[WC] Ge2 S1 Se1, two-dimensional crystal: calculated smallest direct gap = 0.816 eV